Computed values

[PBE] Pb6SeS2Te3 (space group P31m): electron band mass = 0.95 m0
[GLLB-SC] monoclinic ordered GeS0.5Se0.25Te0.25 (space group Pm, No. 6), (001) in-plane biaxial strain of -1% (remark: doubtful): electron band mass = 0.40 m0
[PBE] orthorhombic SrPbZr2O6 (space group Pmm2, No. 25) (remark: doubtful): electron band mass = 1.26 m0
[PW91] monoclinic InGa2N3 (space group Cm, No. 8), -3% uniaxial strain parallel to [010]: electron band mass = 0.07 m0
[PBEsol] monoclinic Sc3Al2BN6 (space group Cm, No. 8): electron band mass = 0.84 m0
[PBE] trigonal Sc2InN3 (space group P-3m1, No. 164), fixed Sc2GaN3 cell: electron band mass = 0.51 m0
[PBE] Cd2SSe (space group P3m1): electron band mass = 0.09 m0
[PBEsol] orthorhombic Ba3HfTi2O9 (space group Amm2, No. 38), +1.2% uniaxial strain parallel to [001]: electron band mass = 0.80 m0